First-principles data

## La₂W₃O₁₂ [C2/c, monoclinic], Ru-for-W substitution (Ru(W)) (4-fold site), 1/6 substitution
r2SCAN results
total spin magnetic moment of the cell: 2 Bohr magnetons
largest single-site spin moment (m_max): 0.897 Bohr magnetons